First-principles data

GGA-PBEsol gives La2Al in I4/mcm a logarithmically averaged phonon energy ħω_log of 6.7 meV, a clean-limit London penetration depth of 80 nm, an intrinsic coherence length ξ$_{0}$ of 38 nm, a relative spread of the superconducting gap Δ$_{k}$ across the Fermi surface of 42 % and a λ$_{ep}$⟨(ħω)²⟩ of 93 meV². r2SCAN+rVV10 predicts that Tl$_{4}$HgI$_{2}$Br$_{4}$ in P4/mnc has an average volume per atom of 32.9 Å³ per atom. HSE predicts that K$_{3}$LiAu$_{2}$P$_{2}$ in C2/m has a calculated E$_{g}$ (direct) of 1.40 eV. r2SCAN, averaged at 300 K gives HgPSe$_{2}$S in P$\bar{1}$ a ⟨m$_{h}$*⟩ of 0.67 m₀. HSE predicts that TlIn$_{2}$Br$_{3}$ in Cmcm has a calculated E$_{g}$ (direct) of 1.99 eV. r2SCAN+rVV10 predicts that Pb(IO$_{3}$)$_{2}$ (lead iodate) in Pbcn has a net magnetization of 0.00 μB/atom. HSE predicts that La$_{4}$Ge$_{3}$ in I$\bar{4}$3d has a net magnetization of 0.00 μB/atom. HSE predicts that GaNH$_{2}$ in P3m1 has a calculated energy gap of 2.91 eV. r²SCAN gives LuZrO$_{3}$F in P2$_{1}$ an optical permittivity ε$_{opt}$ of 4.04, a wavenumber of the lowest optical phonon at the Γ point of 94 cm-1, a maximum zone-center phonon frequency with LO-TO splitting of 741 cm-1 and an average polar-mode frequency ⟨ω⟩ of 233 cm-1. an optimally tuned hybrid (PBE-based, with a spin-orbit correction) gives anti-Ruddlesden-Popper Ca$_{4}$Sb$_{2}$O a calculated difference between the minimum direct gap and the fundamental gap with the optimally tuned hybrid functional of 0.31 eV. r2SCAN+rVV10 gives Ag2ZnTeI2 in P63mc a ΔE$_{f}$ of -0.33 eV per atom. r²SCAN predicts that Th$_{2}$Pd$_{2}$In in P4/mbm has a bandwidth of hyperbolic dispersion of 0.00 eV, a CIELAB chroma of 6, a lightness in CIE L*a*b* colour space of 78, a CIELAB a* of -1, a b* of 6 and a minimum plasma energy over polarizations of 3.20 eV.